G0W0 with spin-orbit coupling gives MgHgTe2 (No. 122) a calculated bandgap of 1.62 eV.
r2SCAN gives CaMnSb2 (No. 129) a net magnetic moment μ of 0.00 μB per atom.
r2SCAN+rVV10 gives BiSiTe3 (No. 162) a volume of 33.7 A^3/atom.
r2SCAN predicts that Mn5Al (Cmmm) (remark: the magnetic order is undecided) has a highest magnetic moment on any atom of 3.68 μ_B, a μ_0M_s of 0.28 T and a spin polarization ratio at the Fermi energy (absolute value) of 11 %.
r2SCAN+rVV10 gives Sc2Te (No. 62) a middle principal plasma frequency normalised by the highest of 0.53, a flat-surface absorptance averaged over the solar spectrum of 54 %, a visible light transmittance of a film 10 nm thick of 40 %, a quasi-static Q_LSPR (−ε1/ε2) at 633 nm of 0.00, a R(633 nm) of 44 % and a ΔR between polarizations at 633 nm of 6 points.
r2SCAN+U predicts that Cu2ZnB2O6 (No. 14) has a volume of 10.0 A^3/atom.
r2SCAN+D4 predicts that Sb4S3 (No. 62) has a shear elastic modulus of 6 GPa and an elastic modulus (E) of 16 GPa.
r2SCAN+rVV10 gives AlSbCl8 (No. 63) a calculated bandgap of 1.65 eV.
r2SCAN gives the (110) facet of SrSi6N8 (No. 44) a surface energy γ of 1.95 J m⁻².
r2SCAN predicts that rock-salt ZrC (Fm-3m) has a density of 6.56 g/cm³, an E_hull (compound itself excluded from the hull) of -65 meV per atom, a cohesive energy of 7.65 eV per atom and a D(EF) of 0.13 per eV per atom. In experiments on it, the density is 6.66 g/cm³ (face-centred cubic, theoretical density) and the cohesive energy is 7.92 eV per atom (cubic, atomization energy from thermochemical data at 298 K).
HSE06 gives CuNpS2 (No. 14) a calculated minimum direct band gap of 1.43 eV and a calculated band gap in the presence of spin-orbit coupling of 1.25 eV.
r2SCAN+rVV10 gives Mg4Se3S (No. 160) a net magnetic moment μ of 0.00 μB per atom.
r2SCAN, quasi-harmonic to first order gives Y3Cu5 (No. 63) an average linear CTE at 300 K (r2SCAN) of 16.32 ×10⁻⁶ K⁻¹, a r²SCAN mean coefficient of linear thermal expansion (CLTE) between 300 and 1000 K of 16.8 ×10⁻⁶ K⁻¹, a r2SCAN-calculated mean Grüneisen constant at 300 K of 1.65 and a thermal pressure coefficient αK_T at 300 K calculated with r²SCAN of 3.56 MPa/K.
r2SCAN gives inverse spinel Mg2SnO4 (No. 74) a formation energy of -2.50 eV per atom.
r2SCAN+rVV10 gives the (100) surface of Sb(N3)Cl4 (P21/c) an IP of 8.03 eV.
r2SCAN predicts that the (11-1) facet of Na2Au2Sn (No. 15) has a surface energy γ of 0.49 J m⁻².